According to DFT-r2SCAN, the (101) surface plane of cupromolybdite (Cu3Mo2O9) has an ionization potential of 6.68 eV.
According to DFT-r2SCAN, Hf15 O32 W1 (space group P1, triclinic) has a bulk modulus of 215 GPa.
According to r2SCAN+rVV10, the (112) surface of TlHgCl3 (space group Pnma) has a surface energy of 0.27 J/m².
At the r2SCAN+rVV10 level, SnIr2O6 (space group C2/m) shows a density of 10.11 g/cm³, an energy above competing phases of 161 meV/atom and a cohesive energy of 5.12 eV/atom.
At the G0W0 with spin-orbit coupling level, Na2TlSb (space group Fm-3m) shows a calculated band gap of 0.38 eV.
At the r2SCAN+U level, Co1 Cu7 O48 Y24 (space group P-1, triclinic) shows a bulk modulus of 151 GPa.
At the DFT-HSE06 level, Hg1 Mg2 Se4 Zn1 (space group I-42m, tetragonal) shows a calculated band gap of 2.13 eV.
At the HSE06 with spin-orbit coupling level, Rb2AgNbSe4 (space group Fddd) shows a calculated band gap of 2.59 eV.
At the DFT-r2SCAN level, Er1 O1 Si1 (space group R-3m, rhombohedral) shows an energy of formation of -2.41 eV per atom.
According to r2SCAN+rVV10, As16 Hg7 Ru1 (space group P1, triclinic) has a density of 7.78 g/cm³, an energy above competing phases of 160 meV/atom and a cohesive energy of 2.43 eV/atom.
According to the study of a defect (r2SCAN, against HSE06's band edges), an interstitial Ga atom in kyanite (Al2SiO5) has a defect's formation energy in mid-gap, under the growth that favours it of 5.47 eV and an interstitial's formation energy in mid-gap, from its element of 5.47 eV.
According to r2SCAN+rVV10, the (102) surface of Ga4Sb3As (space group I-42m) has an ionization potential of 4.81 eV.
According to DFT-r2SCAN, Mg3 O6 W1 (space group P21/c, monoclinic) has a calculated least direct gap of 3.67 eV.
According to DFT-r2SCAN, ScO2 (space group C2/m) has a density of 4.03 g/cm³ and an energy above competing phases of 72 meV/atom.
According to G0W0@r2SCAN, wurtzite magnesium monosulfide (space group P63mc, hexagonal) has a calculated band gap by G0W0 of 5.62 eV.
At the DFT-r2SCAN level, Mg1 O5 V2 (011) (space group Cmcm, orthorhombic) shows a surface energy of 0.78 J/m².
At the DFT-r2SCAN level, Hf2 In1 N1 Zr1 (space group Cmcm, orthorhombic) shows a volume of 17.9 Å³ per atom.
At the DFT-HSE06 level, Ga2 Hg5 Se8 (space group I-4m2, tetragonal) shows a calculated band gap of 0.90 eV.
At the r2SCAN with the RPA's correction level, a neutral O vacancy in CuRuO4 (space group I41md) shows an energy of a vacancy of O with the RPA's correction of 0.76 eV.
At the RPBE level, γ′-Pt3Al (111) shows an adsorption energy of O by RPBE of 0.84 eV, an adsorption energy of CO by RPBE of -1.56 eV and an adsorption energy of O less that of CO by RPBE of 2.40 eV.
According to RPBE, Al16 Rh7 Ti6 (111) (space group Fm-3m, cubic) has an adsorption energy of H by RPBE of -1.268 eV.
According to DFT-HSE06, LiCaAlF6 (lithium calcium aluminium fluoride) (space group P-31c, trigonal) has a calculated least direct gap of 10.26 eV. As measured, LiCaAlF6 (P-31c) has a band gap of 12.65 eV (Li2ZrF6 type).
At the r2SCAN+rVV10 level, Sb4 Sc5 Se1 (310) (space group I4/m, tetragonal) shows a surface energy of 0.70 J/m².
At the DFT-r2SCAN level, Co2 Mg3 Nd4 (space group P2/m, monoclinic) shows a density of 5.45 g/cm³, an energy above competing phases of 35 meV/atom and a states at Fermi level of 0.82 per eV per atom.
At the DFT-r2SCAN level, Co1 Ga2 Mg1 (space group Cmcm, orthorhombic) shows a net moment of 0.00 μB per atom.
At the DFT-HSE06 level, GeTa2O6 (space group C2/c) shows a volume of 12.6 Å³ per atom.
At the r2SCAN0 level, Ba8 O24 W1 Zr7 (space group Pm-3m, cubic) shows a calculated band gap of 2.07 eV.
According to DFT-r2SCAN, In2 K3 Te4 (121) (space group Pnnm, orthorhombic) has a work function of 4.42 eV.
At the DFT-PBEsol level, Nb3 Te4 (11-20) (space group P63/m, hexagonal) shows a surface energy of 0.73 J/m².
According to DFT-r2SCAN, La1 N3 Ta1 (010) (space group Imma, orthorhombic) has a surface energy of 0.17 J/m².
At the r2SCAN, against HSE06's band edges level, Sb on Se's site in ZnAlAsSe (space group R3m) shows a defect's donor level, below the conduction-band bottom of 2.17 eV, a defect's acceptor level, above the valence-band top of 0.42 eV and a defect's deepest level, from the nearer band edge of 0.42 eV.
According to r2SCAN+rVV10, Ag1 Cu1 Sn1 Te4 Zn1 (space group I-4, tetragonal) has a volume of 29.8 Å³ per atom.